crystal  space group  functional  remark  result
RhAcAsN  P4/nmm  DFT-r2SCAN  -  magnetization M 0.06 μB/atom
LiSrAgGeS4  I-4  DFT-r2SCAN  -  average Bader volume per Li atom 3.8 Å^3; average Bader volume per Ag atom 21.9 Å^3; average Bader volume per Sr atom 19.4 Å^3; average Bader volume per Ge atom 12.2 Å^3; average Bader volume per S atom 29.2 Å^3
Al₂Pt₃  P3̄m1  DFT-r2SCAN  -  real part of the dielectric function at 633 nm -8.2; absorptive part ε2 of the complex permittivity for 633 nm light 18
CuC10N2H6I4Cl2  P-1  r2SCAN+rVV10  -  stiffness coefficient c44 7.9 GPa; stiffness coefficient c55 7.4 GPa; stiffness coefficient c66 6.5 GPa; stiffness coefficient c14 0.1 GPa; stiffness coefficient c15 -6.8 GPa; stiffness coefficient c16 -2.8 GPa
Li2PaTi2S6  C2/m  DFT-r2SCAN  -  max. atomic-sphere spin moment ms 0.90 μ_B
InY₃O  Pm3̄m  DFT-r2SCAN  -  bulk modulus K 87 GPa
Sc₂CaSe₄  P2/m  r2SCAN+rVV10  -  mean net atomic charge of Ca from Bader analysis 1.50 e; mean net atomic charge of Sc from Bader analysis 1.81 e; mean net atomic charge of Se from Bader analysis -1.28 e
Np₂CrBa₃O₉  Cm  r2SCAN+U  -  magnetization M 0.00 μB/atom
Cs3Nb2S11  P21/c  r2SCAN+rVV10  -  formation energy relative to the convex hull 0.0 meV per atom; atomization energy per atom 4.15 eV/atom; D_calc 3.34 g/cm^3
CuTi2(PO4)3  R-3c  DFT-r2SCAN  -  formation energy relative to the convex hull 13 meV per atom; atomization energy per atom 5.75 eV/atom; D_calc 3.33 g/cm^3
InCuRhSr  R3m  DFT-r2SCAN  -  main component Vzz of the EFG tensor at Sr -8.32 ×10²¹ V/m²; η of the EFG at Sr 0.00; magnitude of CQ(Sr) 61.4 MHz; frequency of the uppermost Sr NQR line 10.2 MHz; main component Vzz of the EFG tensor at Rh 6.61 ×10²¹ V/m²; η of the EFG at Rh 0.00
Zn₃Ta₂Ti₄C₃  C2/c  DFT-r2SCAN  -  mean atomic volume 13.9 Å^3/atom
Sn₃Au₂  C2/m  DFT-r2SCAN  -  formation energy -0.06 eV/atom
Au₄Cu₃Ti  Pmma  DFT-r2SCAN  -  bare Drude plasma energy 3.34 eV; unscreened plasma energy (minimum over polarisation directions) 2.99 eV; solar absorptance of an opaque sample 37 %; VLT (10 nm film) 18 %; energy width ΔE of the hyperbolic window 0.00 eV; interband ε2 averaged over 800–2500 nm 47
Ta2Mn  Cmcm  DFT-r2SCAN  -  Drude plasma frequency 4.87 eV; Fermi-surface rms average of vF 5.79 ×10⁵ m/s; bulk resistivity × electron mean free path 12.6 ×10⁻¹⁶ Ω m²; lowest free-carrier plasma energy 3.53 eV; maximum plasma frequency 5.53 eV; ρλ product along the best axis 9.87 ×10⁻¹⁶ Ω m²
lanthanum sulfate  C2/c  DFT-r2SCAN  -  nearest-neighbour S–O distance 1.46 Å; nearest-neighbour La–O distance 2.43 Å
CuAc₂P₂O  C2/m  DFT-r2SCAN  -  mean net atomic charge of Ac from Bader analysis 1.99 e; mean net atomic charge of Cu from Bader analysis 0.04 e; mean net atomic charge of P from Bader analysis -1.29 e; mean net atomic charge of O from Bader analysis -1.45 e
TaFr₂Po₃O₁₂  R3̄m  DFT-r2SCAN  -  nearest-neighbour Ta–O distance 1.98 Å; nearest-neighbour Po–O distance 2.05 Å; nearest-neighbour Fr–O distance 3.29 Å
KMnScTe3  Cmcm  r2SCAN+rVV10  -  magnetization M 0.00 μB/atom
Au₂MgSrSi₂  P3̄m1  DFT-r2SCAN  -  strontium 4d density of states at the Fermi energy per eV per strontium atom 0.49; gold 5d density of states at the Fermi energy per eV per gold atom 0.11; silicon 3p density of states at the Fermi energy per eV per silicon atom 0.55
Ti2PtAu  P4/mmm  DFT-r2SCAN  -  density of states at the Fermi level with spin-orbit coupling 0.71 per eV per atom
Al₂Sr₂SiO₇  P2₁  DFT-r2SCAN  -  average Bader volume per Sr atom 16.9 Å^3; average Bader volume per Al atom 3.5 Å^3; average Bader volume per Si atom 2.8 Å^3; average Bader volume per O atom 16.9 Å^3
SnIn₂LiBr₅  Cmc2₁  r2SCAN+rVV10  -  mean net atomic charge of Li from Bader analysis 0.89 e; mean net atomic charge of In from Bader analysis 0.74 e; mean net atomic charge of Sn from Bader analysis 1.17 e; mean net atomic charge of Br from Bader analysis -0.71 e
FeAcLaN₃  P2₁/m  DFT-HSE06  -  computed smallest valence-to-conduction band separation at the same k-point 1.61 eV; computed band gap with SOC 1.48 eV
ZrNb(PO4)3  R3c  DFT-r2SCAN  -  main component Vzz of the EFG tensor at Zr 3.88 ×10²¹ V/m²; η of the EFG at Zr 0.00; magnitude of CQ(Zr) 16.5 MHz; frequency of the uppermost Zr NQR line 4.96 MHz; main component Vzz of the EFG tensor at Nb 0.33 ×10²¹ V/m²; η of the EFG at Nb 0.00
KLiAg2Cl4  I222  r2SCAN+rVV10 shifted to the HSE06 gap  -  index of refraction along a at a wavelength of 589 nm 1.91; refractive index at 589 nm for light polarized along b 1.89; real part of the refractive index for E ∥ c at 589 nm 1.81
Ag2HgSiTe2Se2  Fmm2  DFT-HSE06  -  computed smallest valence-to-conduction band separation at the same k-point 0.78 eV; computed band gap with SOC 0.62 eV; computed minimum direct band gap with spin-orbit coupling 0.67 eV
CoAg₂Br₄  I4̄2m  r2SCAN+U+rVV10  -  magnetization M 0.00 μB/atom
Ca2Co2Ge2C  C2/m  DFT-r2SCAN  -  average Bader volume per Ca atom 13.2 Å^3; average Bader volume per Co atom 14.6 Å^3; average Bader volume per Ge atom 23.1 Å^3; average Bader volume per C atom 14.3 Å^3
AuPdF₆  P1̄  r2SCAN shifted to the HSE06 gap  -  589 nm refractive index along an indicatrix axis inclined at 24° to a 2.33; real part of the refractive index at 589 nm with the electric field 43° off the b axis 2.71; n(589 nm) at 40° from c 3.62
CoAs₂Te₂O₁₀  P1̄  r2SCAN+U  -  stiffness coefficient c44 71.0 GPa; stiffness coefficient c55 69.4 GPa; stiffness coefficient c66 54.5 GPa; stiffness coefficient c14 17.5 GPa; stiffness coefficient c15 0.8 GPa; stiffness coefficient c16 6.5 GPa
B27 iron monoboride  -  DFT-r2SCAN  metallic, and in good metals electrons carry most of the heat  ratio of bulk to shear moduli (K/G) 1.44; P-wave velocity VP 8.19 km/s; speed of sound (transverse waves) 4.92 km/s; Debye velocity 5.44 km/s; Debye temperature (ΘD) 805 K; minimum lattice thermal conductivity 2.5 W/(m·K)